According to r²SCAN, KAgPb2 (Cmcm) has a computed E_gap of 0.00 eV.